Simulation summary

an O vacancy with Mg in place of Hf beside it near the interface of monoclinic HfO2(001) on amorphous SiO2, 0.7 Å into the monoclinic HfO2 from interface 1 by HISS (remark: one site in one model; one charge is only metastable; the same calculation in HSE06 missed its lab check) -> thermodynamic transition level ε(-1/-2) referenced to the valence band maximum of monoclinic HfO2 6.80 eV